Computed values

At the DFT-PBEsol level, SrCaMgPBi [No. 36] shows a conduction-band effective mass of 0.29 mₑ. According to DFT-PBEsol, MoN [P63/mmc] has an average DOS within approximately ±0.4 eV of the Fermi level of 0.407 states/eV per atom.